Relaxed structures from a DFT study of an ordered monolayer of the phosphonic acid C11H25O4P (R-PO(OH)2 → RPO3H* + ½ H2, R = 11-hydroxyundecyl) on bare Ta(110)

They can include metastable forms, forms that only their symmetry keeps from distorting, and reference structures, such as a clean host or a free molecule. Many lattices were held, and may come from another functional. Learned potentials proposed many of the starting structures, and made any amorphous part.

A slab (22 C, 48 H, 8 O, 2 P and 20 Ta atoms), relaxed in rev-vdW-DF2 with the first 10 atoms held:
100
Lattice="6.6556 5.3786 0 -3.8032 2.6893 0 0 0 42" pbc="T T F"
Ta -1.902 1.345 1
Ta 0.951 1.345 1
Ta 0 4.034 1
Ta 2.852 4.034 1
Ta 1.902 6.723 1
Ta 0 0 3.329
Ta -0.951 2.689 3.329
Ta 1.902 2.689 3.329
Ta 0.951 5.379 3.329
Ta 3.803 5.379 3.329
Ta 0.959 1.356 5.632
Ta 0.006 4.047 5.614
Ta 2.846 4.022 5.648
Ta 1.902 6.711 5.627
Ta 4.757 6.711 5.634
Ta -0.951 2.743 7.859
Ta 2.886 8.023 7.894
Ta 3.829 5.322 8.038
Ta 1.884 2.701 8.092
Ta 0.92 5.397 8.051
O 1.196 5.45 10.145
O -1.033 2.124 10.156
O -3.487 2.654 10.157
O 3.964 5.567 10.17
H -0.324 1.405 10.298
O 1.602 2.91 10.32
P 4.173 6.997 10.661
P 1.138 4.21 11.036
H -1.019 4.617 11.062
O -0.332 4.165 11.651
H 3.157 4.219 12.296
C -2.392 1.704 12.457
C 2.094 4.347 12.558
H -2.142 2.753 12.694
H 5.107 5.113 12.758
H 3.248 6.894 12.832
H -0.369 1.054 12.862
H 1.949 5.375 12.932
C 5.26 6.141 13.137
H 1.716 2.315 13.225
C 1.647 3.342 13.627
H 0.583 3.518 13.869
H 3.545 3.242 14.668
C 5.078 6.175 14.657
C 2.478 3.429 14.904
H 4.011 6.002 14.88
H -1.353 1.818 15.025
H 1.91 6.838 15.062
H -3.485 2.674 15.335
H 2.424 4.456 15.313
H -1.731 4.1 15.546
C 5.896 5.167 15.461
C 2.003 2.436 15.959
H 0.925 2.608 16.161
C 5.524 5.197 16.945
H 4.433 5.051 17.034
H 0.048 5.008 17.083
H -0.929 0.832 17.347
C 2.774 2.497 17.275
H 2.245 5.84 17.412
H 2.702 3.517 17.701
H -1.488 3.158 17.835
C 2.421 6.852 17.828
H 3.513 7.01 17.802
C -1.546 4.169 18.286
H 1.179 1.665 18.471
H 4.632 4.077 19.28
C 1.926 6.892 19.275
H 0.274 3.972 19.442
C -0.804 4.155 19.62
H 5.919 5.213 19.692
H 2.364 4.835 19.789
H -1.333 2.111 20.023
H 2.93 2.461 20.101
C 2.549 5.846 20.202
H 3.646 5.971 20.222
C -1.359 3.084 20.552
H -2.431 3.289 20.746
H 0.9 5.848 21.597
C 2.002 5.92 21.629
H 0.441 2.727 21.697
C -0.631 2.929 21.886
H -1.192 0.861 22.099
H 2.231 6.917 22.051
H 2.214 3.849 22.224
H -0.673 3.878 22.457
C 2.54 4.847 22.573
H 3.642 4.84 22.554
C -1.239 1.789 22.697
H -2.312 1.991 22.865
H 0.494 1.297 23.919
C -0.581 1.525 24.045
C 2.103 5.025 24.03
H 1.018 5.234 24.091
H 2.289 4.094 24.594
H -0.65 2.421 24.694
O 5.493 5.775 24.707
O 2.834 6.062 24.695
H 2.35 6.941 24.682
H 4.5 5.911 24.776

A slab (22 C, 48 H, 8 O, 2 P and 20 Ta atoms), relaxed in rev-vdW-DF2 with the first 10 atoms held:
100
Lattice="-6.6556 2.6893 0 -0.9508 -5.3786 0 0 0 42" pbc="T T F"
Ta -2.852 -4.034 1
Ta -6.656 -1.345 1
Ta -3.803 -1.345 1
Ta -0.951 -1.345 1
Ta -4.754 1.345 1
Ta -4.754 -2.689 3.329
Ta -1.902 -2.689 3.329
Ta -5.705 0 3.329
Ta -2.852 0 3.329
Ta 0 0 3.329
Ta -2.841 -4.011 5.64
Ta -6.67 -1.362 5.626
Ta -3.798 -1.338 5.621
Ta -0.934 -1.348 5.684
Ta -4.776 1.336 5.681
Ta -2.784 -0.006 7.743
Ta -4.741 -2.667 7.952
Ta -5.789 -0.134 7.994
Ta -0.964 -5.305 8.053
Ta -1.897 -2.653 8.187
O -4.838 -3.371 9.92
O -5.526 0.09 10.132
O -6.357 2.515 10.217
O -2.007 -2.503 10.323
P -5.198 1.549 10.59
H -4.596 -0.933 10.889
H -1.042 -0.073 10.892
P -2.514 -1.613 11.447
O -1.959 -0.139 11.358
O -4.058 -1.439 11.6
C -4.965 1.456 12.385
H -3.876 1.328 12.517
H -5.426 0.506 12.709
H -6.028 -1.814 12.885
H -0.987 -2.38 13.12
C -2.082 -2.241 13.086
H -2.539 -3.24 13.207
H -7.529 -2.702 13.185
C -6.428 -2.773 13.252
H -2.184 -0.237 13.887
H -3.663 -1.168 14.105
C -2.562 -1.241 14.154
H -4.901 -3.093 14.75
C -6.004 -2.991 14.707
H -5.455 1.418 15.066
H -6.031 -0.913 15.293
H -0.89 -4.459 15.609
C -2.144 -1.536 15.594
C -6.444 -1.878 15.652
H -1.044 -1.641 15.657
H -2.566 -2.505 15.928
H -2.205 0.548 16.149
C -2.607 -0.414 16.527
H -3.709 -0.318 16.465
H -4.909 -2.246 17.135
C -6.008 -2.103 17.099
H -6.445 -3.051 17.472
H -5.979 -0.011 17.632
H -0.847 -3.514 18.002
C -6.403 -0.956 18.027
H -1.093 -0.705 18.046
C -2.192 -0.583 17.986
H -3.145 -3.849 18.439
H -2.623 -1.52 18.391
H -3.716 0.716 18.814
C -2.616 0.595 18.862
H -4.85 -1.292 19.499
C -5.946 -1.14 19.474
H -6.388 -2.069 19.885
H -5.893 0.97 19.941
C -2.179 0.467 20.321
H -0.762 -2.511 20.357
C -6.319 0.04 20.37
H -1.081 0.327 20.364
H -3.081 -2.793 20.708
H -2.617 -0.452 20.758
H -4.612 -3.558 21.136
C -3.515 -3.702 21.171
H -4.748 -0.255 21.829
C -5.844 -0.112 21.815
H -6.277 -1.034 22.248
H -5.783 2.011 22.283
H -1.968 -4.028 22.648
C -3.049 -3.787 22.625
H -0.665 -1.467 22.667
C -6.225 1.082 22.691
H -2.793 -1.656 22.832
H -2.602 0.751 23.141
C -3.281 -2.481 23.385
H -4.359 -2.234 23.414
C -5.79 0.919 24.136
H -4.689 0.945 24.229
H -6.136 -0.056 24.534
H -1.744 -3.007 24.821
C -2.718 -2.483 24.807
O -6.381 2.003 24.898
H -1.655 -0.867 25.163
O -2.582 -1.154 25.331
H -3.387 -3.041 25.486
H -5.988 2.008 25.79

A slab (22 C, 48 H, 8 O, 2 P and 20 Ta atoms), relaxed in rev-vdW-DF2 with the first 10 atoms held:
100
Lattice="6.6556 5.3786 0 -3.8032 2.6893 0 0 0 42" pbc="T T F"
Ta -1.902 1.345 1
Ta 0.951 1.345 1
Ta 0 4.034 1
Ta 2.852 4.034 1
Ta 1.902 6.723 1
Ta 0 0 3.329
Ta -0.951 2.689 3.329
Ta 1.902 2.689 3.329
Ta 0.951 5.379 3.329
Ta 3.803 5.379 3.329
Ta 0.938 1.315 5.621
Ta 0.013 4.048 5.622
Ta 2.863 4.061 5.637
Ta 4.736 6.7 5.646
Ta 1.9 6.729 5.665
Ta 1.924 2.681 7.701
Ta -0.92 2.635 7.941
Ta -0.006 0.007 8.056
Ta 0.904 5.445 8.051
Ta 3.733 5.377 8.194
O -0.803 2.628 10.006
O -3.332 2.994 10.218
O 0.787 5.158 10.221
O 3.316 5.379 10.289
H -0.7 4.984 10.735
P -1.937 3.208 10.841
O 2.138 2.071 11.011
H 6.116 5 11.057
P 2.012 5.542 11.095
O 1.839 7.004 11.66
H 4.68 6.709 12.232
C -1.792 2.399 12.448
H 1.926 3.547 12.397
C 2.055 4.611 12.636
H -0.712 2.484 12.681
H 3.084 4.74 13.02
H 0.004 4.921 13.3
H 0.101 0.124 13.393
C -2.63 2.855 13.644
C 1.031 5.058 13.688
H 1.411 1.215 13.897
H 1.146 6.137 13.894
H 4.184 6.274 14.539
H 1.095 3.185 14.767
C -2.36 1.952 14.854
C 1.2 4.267 14.984
H -1.302 2.061 15.166
H 2.236 4.398 15.353
H -0.819 4.499 15.737
H 2.324 7.451 15.739
C 0.22 4.644 16.092
C 3.379 7.586 16.051
H 0.315 5.724 16.324
H 0.616 0.575 16.372
H 3.639 5.612 16.9
H 0.397 2.746 17.101
C 3.685 6.668 17.236
C 0.447 3.823 17.36
H -1.926 1.454 17.567
H 1.479 3.993 17.724
H -1.575 3.933 18.128
H 1.698 6.671 18.101
C 2.741 6.858 18.424
C -0.542 4.102 18.49
H 2.771 7.917 18.75
H -0.492 5.172 18.775
H 3.068 4.898 19.29
H -0.298 2.165 19.412
C 3.075 5.958 19.615
C -0.283 3.231 19.718
H 4.11 6.163 19.951
H 0.743 3.418 20.092
H -2.309 3.25 20.48
H 1.083 5.898 20.465
C 2.115 6.132 20.793
C -1.283 3.437 20.853
H 2.099 7.198 21.094
H -1.272 4.5 21.169
H -0.973 1.487 21.734
H 2.506 4.209 21.706
C 2.468 5.274 22.009
C -1.005 2.545 22.063
H 3.486 5.532 22.358
H 0.002 2.764 22.463
H -3.038 2.376 22.809
H 0.483 5.085 22.814
C -2.046 2.701 23.173
C 1.474 5.443 23.16
H -2.155 3.766 23.446
H 1.372 6.519 23.402
H 2.828 3.091 23.884
H 5.116 6.214 24.169
O 1.952 3.286 24.267
C -1.694 1.901 24.42
C 1.855 4.716 24.447
H -0.745 2.271 24.855
H 2.796 5.127 24.852
H 1.079 4.865 25.215
O 3.909 7.285 25.399
H -2.857 2.819 25.728

A slab (22 C, 48 H, 8 O, 2 P and 20 Ta atoms), relaxed in rev-vdW-DF2 with the first 10 atoms held:
100
Lattice="6.6556 5.3786 0 -3.8032 2.6893 0 0 0 42" pbc="T T F"
Ta -1.902 1.345 1
Ta 0.951 1.345 1
Ta 0 4.034 1
Ta 2.852 4.034 1
Ta 1.902 6.723 1
Ta 0 0 3.329
Ta -0.951 2.689 3.329
Ta 1.902 2.689 3.329
Ta 0.951 5.379 3.329
Ta 3.803 5.379 3.329
Ta -0.002 4.032 5.63
Ta 2.85 4.044 5.621
Ta 1.9 6.724 5.617
Ta 4.755 6.717 5.648
Ta 0.949 1.343 5.661
Ta -0.954 2.663 7.86
Ta 2.832 8.025 7.912
Ta 1.857 2.8 7.983
Ta 0.943 5.396 7.987
Ta 3.843 5.317 8.059
O -2.414 2.805 9.7
O 1.578 2.623 10.088
O 3.973 5.186 10.249
O 0.718 5.354 10.168
P -2.164 3.929 10.754
H 2.982 6.26 10.829
H -0.017 4.165 10.879
P 4.618 3.977 10.964
O 2.333 6.915 11.264
O -0.751 3.698 11.414
H -0.47 1.218 11.823
C 0.562 1.234 12.198
H 2.812 3.628 12.499
H 0.709 2.242 12.623
C 3.878 3.885 12.611
H -2.424 1.999 12.878
H 3.915 4.929 12.982
C -2.994 2.855 13.279
H 0.579 4.598 13.349
H 1.885 5.784 13.497
C 0.796 5.651 13.603
H 2.682 7.821 13.572
H -1.252 3.611 14.346
C -2.309 3.36 14.549
H 1.004 1.607 14.886
C 0.403 5.931 15.054
H 3.118 3.103 15.18
H -1.912 1.38 15.333
H 4.403 4.31 15.28
C -2.417 2.313 15.657
H 0.964 3.993 15.837
H 3.168 7.428 15.777
H 2.238 5.213 15.951
C 1.149 5.062 16.067
C -1.871 2.733 17.02
H -0.771 2.848 16.969
H -2.275 3.73 17.289
C 0.742 5.346 17.512
H -0.354 5.239 17.606
H 0.96 6.408 17.748
H 4.754 6.096 17.798
C -2.238 1.727 18.109
H 3.312 7.046 18.18
H 1.234 3.389 18.294
C 1.421 4.452 18.55
H 2.517 4.588 18.503
H -0.558 2.015 19.441
C -1.664 2.037 19.489
H -1.939 3.069 19.787
H -0.176 4.636 19.99
C 0.926 4.723 19.97
H 4.679 5.396 20.18
H 1.147 5.777 20.232
C 4.502 6.428 20.545
H 3.403 6.525 20.651
H 1.289 2.754 20.8
C 1.518 3.811 21.044
H 2.621 3.893 21.038
H -0.406 1.058 21.823
C -1.501 1.199 21.92
H -1.648 2.23 22.297
H -0.113 4.112 22.43
C 0.992 4.144 22.44
H 4.691 4.548 22.5
H 1.264 5.189 22.68
C 4.586 5.567 22.916
H 3.501 5.74 23.039
H 1.066 2.229 23.465
H 2.603 3.113 23.465
C 1.51 3.239 23.557
H 6.324 5.381 24.209
C 5.242 5.593 24.291
H -1.514 1.22 24.749
C 1.223 3.785 24.957
H 0.159 4.075 25.053
O 4.7 4.602 25.17
H 1.557 5.78 25.238
H 3.709 4.746 25.259
O 2.059 4.91 25.258
H 1.421 3.009 25.716

A slab (11 C, 24 H, 4 O, 1 P and 12 Ta atoms), relaxed in rev-vdW-DF2 with the first 6 atoms held:
52
Lattice="4.754 2.6893 0 -3.8032 2.6893 0 0 0 42" pbc="T T F"
Ta -1.902 1.345 1
Ta 0.951 1.345 1
Ta 0 4.034 1
Ta 0 0 3.329
Ta -0.951 2.689 3.329
Ta 1.902 2.689 3.329
Ta 0.952 1.342 5.666
Ta 2.837 4.012 5.652
Ta 0.016 4.051 5.651
Ta -0.949 2.685 7.737
Ta 0.002 0.002 8.127
Ta 1.895 2.662 8.1
O -3.609 2.57 10.216
O 1.725 2.73 10.253
P 1.126 3.943 11.009
H -1.049 4.222 10.983
O -0.373 3.643 11.458
H -1.615 1.536 12.146
C 2.099 4.118 12.506
H 0.729 0.845 12.803
H 2.041 3.16 13.055
C -3.025 2.61 13.409
H 0.721 5.148 13.837
H -1.004 2.955 14.068
C -1.996 2.781 14.528
H 1.366 2.175 14.945
H -1.909 1.831 15.091
C 1.494 1.226 15.503
H 0.52 1.037 15.998
H -0.251 4.281 16.056
C -1.22 4.09 16.561
H 2.176 3.479 17.025
H -1.087 3.135 17.107
C 2.31 2.521 17.565
H 1.347 2.33 18.08
H 4.385 2.851 18.083
C 3.422 2.673 18.602
H -1.677 2.068 19.066
H -0.254 4.403 19.142
C 3.179 3.796 19.609
H 0.509 1.333 20.135
H 2.207 3.637 20.116
C -0.465 1.231 20.654
H -0.741 3.355 21.005
H -0.403 0.299 21.247
C -0.657 2.424 21.595
H 1.459 2.612 22.036
H -1.607 2.313 22.152
C 0.497 2.584 22.577
H 0.532 1.72 23.27
O 0.45 3.824 23.308
H -0.369 3.837 23.838

A slab (11 C, 24 H, 4 O, 1 P and 12 Ta atoms), relaxed in rev-vdW-DF2 with the first 6 atoms held:
52
Lattice="4.754 2.6893 0 -3.8032 2.6893 0 0 0 42" pbc="T T F"
Ta -1.902 1.345 1
Ta 0.951 1.345 1
Ta 0 4.034 1
Ta 0 0 3.329
Ta -0.951 2.689 3.329
Ta 1.902 2.689 3.329
Ta -1.889 1.366 5.647
Ta 0.936 1.321 5.651
Ta -0.001 4.034 5.661
Ta 1.9 2.688 7.732
Ta -0.951 2.695 8.123
Ta 0.935 5.355 8.097
O -1.123 2.809 10.211
O 1.053 5.226 10.256
P -2.357 2.354 11.005
H 3.382 3.085 10.974
O 2.6 3.523 11.437
H 1.108 1.652 12.177
C -2.477 3.312 12.517
H -0.334 3.519 12.761
H 0.443 0.267 13.078
C -1.217 3.298 13.39
H -1.061 2.286 13.808
H 2.381 2.642 14.072
C 2.493 1.636 14.52
H 0.826 4.439 14.879
H 1.57 1.456 15.105
C -0.107 4.315 15.463
H -0.024 3.322 15.948
H -1.207 1.015 16.045
C 3.621 2.713 16.535
H -2.808 2.826 16.92
H 2.683 2.594 17.111
C -3.747 2.71 17.496
H 1.079 4.408 17.988
H -0.1 2.102 18.071
C -0.021 1.112 18.563
H 2.104 1.265 18.929
H -0.956 0.992 19.143
C 1.175 1.117 19.515
H -2.527 2.809 19.987
H 0.914 3.174 20.124
C 1.083 2.188 20.602
H 3.226 2.429 20.836
H 0.201 1.993 21.241
C 2.339 2.264 21.474
H -1.307 3.986 21.991
H 2.044 4.345 22.012
C 2.275 3.385 22.504
O -1.225 0.915 23.177
H 1.468 3.185 23.237
H 3.753 2.799 23.68

A slab (11 C, 24 H, 4 O, 1 P and 12 Ta atoms), relaxed in rev-vdW-DF2 with the first 6 atoms held:
52
Lattice="4.754 2.6893 0 -3.8032 2.6893 0 0 0 42" pbc="T T F"
Ta -1.902 1.345 1
Ta 0.951 1.345 1
Ta 0 4.034 1
Ta 0 0 3.329
Ta -0.951 2.689 3.329
Ta 1.902 2.689 3.329
Ta 0.962 1.358 5.644
Ta -1.894 1.349 5.662
Ta -0.012 4.012 5.653
Ta -3.797 2.69 7.753
Ta 1.914 2.696 8.028
Ta -0.936 2.693 8.147
O 1.865 2.885 10.191
O -0.707 2.741 10.268
H 3.392 2.622 10.638
O 0.521 4.951 10.813
P 0.564 3.359 10.872
H 1.478 0.981 12.407
C 0.736 3.015 12.632
H 1.67 3.541 12.908
H -0.187 1.078 12.959
C 0.805 1.551 13.074
H -0.078 3.548 13.156
C 1.277 1.458 14.527
H -1.816 2.101 14.451
H 2.281 1.924 14.612
H 1.278 4.959 15.038
C -2.469 2.729 15.09
H 0.615 2.075 15.167
C -1.963 2.685 16.532
H 3.481 3.32 16.491
H -0.953 3.141 16.579
H 1.833 3.515 17.098
C 2.845 3.967 17.127
H -2.608 3.325 17.165
H 0.234 4.573 18.532
C -1.383 1.255 18.562
H -0.369 1.703 18.588
H -2.014 1.909 19.194
H 2.403 2.105 19.162
C 3.42 2.544 19.173
H 0.237 0.258 20.61
C 3.967 2.524 20.6
H 0.773 3.127 20.573
H 3.364 3.198 21.236
H -0.85 3.404 21.238
C 0.178 3.81 21.207
C 0.752 3.787 22.611
H 1.784 4.189 22.609
O 0.744 2.418 23.071
H 0.144 4.427 23.28
H 1.215 2.374 23.922

A slab (11 C, 24 H, 4 O, 1 P and 12 Ta atoms), relaxed in rev-vdW-DF2 with the first 6 atoms held:
52
Lattice="4.754 2.6893 0 -3.8032 2.6893 0 0 0 42" pbc="T T F"
Ta -1.902 1.345 1
Ta 0.951 1.345 1
Ta 0 4.034 1
Ta 0 0 3.329
Ta -0.951 2.689 3.329
Ta 1.902 2.689 3.329
Ta 0.968 1.364 5.644
Ta -0.017 4.011 5.648
Ta -1.901 1.344 5.659
Ta 0.951 5.376 7.729
Ta -0.96 2.662 8.091
Ta 1.903 2.693 8.114
O 2.077 2.567 10.202
O -1.12 2.735 10.255
P 2.064 1.254 10.999
H -0.111 1.533 10.972
O 0.563 0.94 11.433
H 0.243 4.328 12.16
C -0.793 4.168 12.508
H 2.395 3.544 12.715
H -0.809 3.221 13.077
C 2.548 2.663 13.365
H 1.564 2.434 13.817
H -0.243 0.612 13.98
C 3.556 3.018 14.461
H -2.001 2.321 14.735
H -0.03 4.813 15.076
C -1.684 1.464 15.361
H 0.259 2.287 15.833
H 2.158 3.829 15.899
C -0.645 1.943 16.374
H -1.528 3.9 16.636
H -0.316 1.092 17.001
C -1.162 3.069 17.269
H 0.756 3.973 17.695
H -2.045 2.708 17.831
C -0.126 3.607 18.256
H 2.77 2.867 18.494
H 0.241 2.781 18.893
C 3.139 2.045 19.137
H 0.289 0.276 19.56
H 2.252 1.68 19.691
C 4.163 2.602 20.126
H -1.545 1.842 20.324
H 0.732 4.481 20.78
C -1.138 1.053 20.987
H 0.784 2.002 21.28
H 2.775 3.391 21.613
C -0.084 1.675 21.896
H -1.008 3.411 22.07
H 0.284 0.94 22.63
O -0.583 2.769 22.67

A slab (22 C, 48 H, 8 O, 2 P and 28 Ta atoms), relaxed in rev-vdW-DF2 with the first 14 atoms held:
108
Lattice="8.5572 8.0679 0 -3.8032 2.6893 0 0 0 42" pbc="T T F"
Ta -1.902 1.345 1
Ta 0.951 1.345 1
Ta 0 4.034 1
Ta 2.852 4.034 1
Ta 1.902 6.723 1
Ta 4.754 6.723 1
Ta 3.803 9.412 1
Ta 0 0 3.329
Ta -0.951 2.689 3.329
Ta 1.902 2.689 3.329
Ta 0.951 5.379 3.329
Ta 3.803 5.379 3.329
Ta 2.852 8.068 3.329
Ta 5.705 8.068 3.329
Ta 0.968 1.371 5.647
Ta -0.015 4.014 5.648
Ta 1.899 6.72 5.622
Ta 3.801 9.412 5.617
Ta -1.895 1.363 5.655
Ta 2.852 4.024 5.662
Ta 4.749 6.714 5.701
Ta 0.003 0.017 7.754
Ta 0.933 5.362 7.775
Ta 2.838 8.076 7.853
Ta -0.982 2.678 8.1
Ta 3.778 5.311 8.102
Ta 5.715 8.111 8.105
Ta 1.917 2.713 8.166
O 5.385 7.88 10.178
O -0.888 2.555 10.264
O 1.686 2.772 10.27
O 4.037 5.64 10.303
O 2.889 7.954 10.256
H 1.958 7.634 10.436
P 4.19 7.11 10.732
H -2.386 2.988 10.88
P 0.439 2.254 10.998
O 0.576 0.696 11.275
H -0.416 4.947 12.005
H 1.323 4.882 12.3
H 3.772 9.4 12.312
C 4.221 7.285 12.524
H 5.472 9.044 12.54
C 0.318 2.991 12.636
C 0.348 4.524 12.682
H 5.013 6.627 12.925
H 3.26 6.912 12.924
C 4.464 8.758 12.888
H -0.625 2.609 13.074
H 1.136 2.568 13.246
H 3.178 4.296 13.663
H 1.113 6.926 13.978
H 7.549 8.435 14.042
C 0.124 5.002 14.12
H -3.077 2.83 14.259
C 3.941 3.828 14.314
C 4.323 9.074 14.374
H -0.846 4.604 14.483
C 8.297 7.88 14.642
H 3.328 8.747 14.739
H 0.889 4.547 14.779
H 5.066 8.498 14.961
H 2.955 6.219 15.412
H -1.064 2.219 15.722
H 4.696 6.14 15.706
C 3.7 4.218 15.775
H 0.679 2.075 15.979
C 3.723 5.723 16.037
H 2.724 3.806 16.103
C 8.157 8.268 16.111
C -0.302 1.707 16.343
H 0.656 6.414 16.413
H 7.183 7.904 16.495
H 5.127 10.437 16.711
H 2.715 8.068 17.14
H -1.212 4.104 17.362
H 4.454 8.02 17.44
C 3.49 6.082 17.506
H 0.53 4.021 17.644
C -0.49 2.118 17.803
H 2.528 5.65 17.844
C 3.489 7.587 17.77
C -0.443 3.631 18.004
H 4.267 5.598 18.128
H -1.458 1.727 18.175
H 0.291 1.636 18.425
H 6.267 7.245 18.788
H 2.38 3.344 18.94
C 3.247 7.962 19.232
H 4.202 9.9 19.151
H 0.323 5.987 19.262
C 7.028 6.786 19.447
C -0.66 4.071 19.452
C -0.654 5.593 19.601
H 2.289 7.518 19.571
H -1.625 3.665 19.815
H 4.034 7.513 19.866
H 0.125 3.633 20.096
H -1.204 0.998 20.923
C 6.725 7.193 20.884
C 2.889 3.376 21.025
H 3.545 5.239 20.951
O 6.496 8.61 21.013
O 2.687 4.802 21.1
H 5.789 6.719 21.231
H 1.955 2.934 21.412
H 3.731 9.551 21.56
H -0.093 5.75 21.694

A slab (22 C, 48 H, 8 O, 2 P and 28 Ta atoms), relaxed in rev-vdW-DF2 with the first 14 atoms held:
108
Lattice="-9.5081 2.6893 0 -0.9508 -5.3786 0 0 0 42" pbc="T T F"
Ta -2.852 -4.034 1
Ta -9.508 -1.345 1
Ta -6.656 -1.345 1
Ta -3.803 -1.345 1
Ta -0.951 -1.345 1
Ta -7.606 1.345 1
Ta -4.754 1.345 1
Ta -7.606 -2.689 3.329
Ta -4.754 -2.689 3.329
Ta -1.902 -2.689 3.329
Ta -8.557 0 3.329
Ta -5.705 0 3.329
Ta -2.852 0 3.329
Ta 0 0 3.329
Ta -2.859 -4.045 5.63
Ta -9.5 -1.352 5.629
Ta -4.772 1.335 5.636
Ta -7.602 1.364 5.623
Ta -6.658 -1.329 5.681
Ta -3.798 -1.333 5.662
Ta -0.931 -1.345 5.717
Ta -8.536 0.025 7.74
Ta -4.814 -2.731 7.772
Ta -1.955 -2.748 7.937
Ta -2.847 0.041 7.934
Ta -7.585 -2.707 8.083
Ta -10.376 -2.564 8.086
Ta -5.658 0.017 8.204
O -2.206 -1.363 9.644
O -7.54 -2.375 10.125
H -9.82 -0.466 10.214
O -9.535 2.516 10.201
O -5.854 -0.424 10.255
H -5.087 -3.358 10.429
P -1.067 -1.171 10.712
P -6.419 -1.693 10.929
O -9.943 0.101 11.056
O -5.261 -2.754 11.223
H -2.558 0.133 11.975
H -3.08 -2.403 12.219
C -1.821 -0.645 12.254
H -7.863 -0.51 12.332
H -8.38 -3.053 12.355
C -7.121 -1.304 12.534
H -1.053 -0.158 12.88
C -2.494 -1.832 12.959
C -7.801 -2.541 13.146
H -6.346 -0.878 13.194
H -1.711 -2.516 13.332
H -7.028 -3.257 13.48
H -4.2 -0.75 13.736
H -4.604 -3.238 13.892
H -9.534 -1.527 13.946
C -3.424 -1.446 14.108
H -8.932 1.34 14.074
C -8.743 -2.215 14.306
C -4.079 -2.695 14.702
H -2.868 -0.896 14.891
C -8.43 1.901 14.888
H -3.283 -3.381 15.057
H -8.203 -1.667 15.104
H -7.632 1.229 15.261
H -5.857 -1.75 15.505
H -0.726 0.144 15.643
H -5.234 1.124 15.569
C -5.053 -2.431 15.849
H -1.058 -2.351 15.754
C -9.431 2.164 16.012
C -5.673 -3.719 16.393
C -0.543 -1.807 16.571
H -4.534 -1.895 16.666
H -3.912 0.981 16.729
H -9.883 -2.658 16.831
H -9.242 0.208 16.914
H -7.469 -2.827 17.207
H -6.81 0.047 17.245
H -2.675 -3.377 17.433
H -2.328 -0.888 17.381
C -6.655 -3.498 17.543
C -1.523 -1.57 17.72
C -6.305 0.579 18.075
C -2.142 -2.862 18.256
H -6.144 -2.961 18.364
H -5.492 -0.09 18.416
H -1.005 -1.035 18.539
H -1.343 -3.555 18.58
H -8.478 -0.991 18.793
H -8.075 1.503 18.921
H -3.903 -1.932 19.117
H -3.312 0.932 19.052
C -7.296 0.777 19.224
C -3.112 -2.646 19.419
C -7.959 -0.532 19.655
C -3.751 -3.951 19.897
H -7.178 -1.25 19.973
H -6.763 1.218 20.087
H -2.956 -4.638 20.244
H -2.573 -2.168 20.261
H -9.708 0.42 20.51
H -5.531 -3.008 20.702
C -8.966 -0.349 20.782
C -4.765 -3.739 21.013
O -9.737 -1.536 21.047
H -9.121 -2.246 21.308
O -4.549 0.445 21.339
H -3.913 -0.228 21.647
H -8.454 -0.006 21.703
H -4.268 -3.332 21.916

A slab (22 C, 48 H, 8 O, 2 P and 28 Ta atoms), relaxed in rev-vdW-DF2 with the first 14 atoms held:
108
Lattice="8.5572 8.0679 0 -3.8032 2.6893 0 0 0 42" pbc="T T F"
Ta -1.902 1.345 1
Ta 0.951 1.345 1
Ta 0 4.034 1
Ta 2.852 4.034 1
Ta 1.902 6.723 1
Ta 4.754 6.723 1
Ta 3.803 9.412 1
Ta 0 0 3.329
Ta -0.951 2.689 3.329
Ta 1.902 2.689 3.329
Ta 0.951 5.379 3.329
Ta 3.803 5.379 3.329
Ta 2.852 8.068 3.329
Ta 5.705 8.068 3.329
Ta -0.006 4.035 5.614
Ta 4.739 6.704 5.648
Ta 6.648 9.41 5.623
Ta 0.94 1.34 5.703
Ta 2.856 4.051 5.661
Ta 1.919 6.75 5.652
Ta 3.8 9.403 5.66
Ta 0.949 5.391 7.749
Ta -0.975 2.712 7.848
Ta 5.685 8.048 7.781
Ta 1.892 2.74 8.112
Ta 3.78 5.368 8.095
Ta 4.711 10.696 8.099
Ta 2.876 8.087 8.172
O -0.935 2.616 10.241
O 1.561 2.567 10.218
O 0.24 0.304 10.261
O 3.865 5.172 10.256
O 2.642 8.043 10.28
H -1.876 2.321 10.425
P 0.36 1.773 10.721
H 2.339 5.558 10.866
P 1.382 7.527 10.986
O 1.487 5.958 11.235
H 4.617 7.582 11.919
H -0.054 3.948 12.419
H 6.302 7.326 12.401
C 0.293 1.78 12.514
C 5.067 5.565 12.629
C 5.256 7.088 12.675
H -0.567 1.134 12.768
H 1.192 1.243 12.863
H 4.072 5.284 13.023
C 0.179 3.173 13.171
H 2.279 3.696 13.248
H 2.011 7.757 13.273
H 4.861 9.698 13.47
H -0.675 3.156 13.875
C 1.43 3.583 13.95
H 1.08 5.713 14.038
C 4.928 7.62 14.073
H 6.381 9.211 14.242
H 3.848 7.472 14.268
C 5.281 9.089 14.294
H 1.709 2.77 14.647
C 1.212 4.872 14.742
H 5.448 7.005 14.834
H 0.141 0.962 15.137
H 3.298 5.263 15.213
H 0.256 4.794 15.299
C 4.783 9.617 15.642
C 2.328 5.185 15.739
H 3.678 9.562 15.667
H 2.006 7.326 15.851
C -3.333 2.979 15.951
H -2.225 3.028 15.958
H 2.436 4.333 16.439
H 5.136 8.944 16.448
C 2.071 6.46 16.541
H 0.104 2.912 16.738
H 1.078 6.393 17.024
H 4.117 6.865 17.12
C -0.067 0.825 17.278
H 7.382 8.86 17.262
C 0.394 2.251 17.579
H 1.5 2.279 17.618
C 3.13 6.738 17.606
H 6.438 6.148 17.793
H -3.558 2.842 18.101
H -0.021 4.898 18.271
H 3.23 5.853 18.266
C 2.812 7.968 18.456
H -1.281 2.778 18.839
C -0.175 2.825 18.878
H 4.849 8.532 18.894
H 1.857 7.802 18.991
C 0.265 4.267 19.134
H 1.368 4.316 19.214
C 3.915 8.323 19.453
H 0.134 2.185 19.728
H 7 7.661 19.684
H 4.138 7.448 20.093
H -1.459 4.798 20.341
C 3.567 9.529 20.329
H -2.975 2.235 20.44
C -0.359 4.865 20.39
O 3.734 3.579 20.535
H 0.858 6.355 20.824
H 6.546 6.588 21.02
C 4.753 10.042 21.136
H -0.038 4.308 21.29
H -0.815 1.058 21.434
H 5.129 9.265 21.822
O -0.326 0.403 21.968
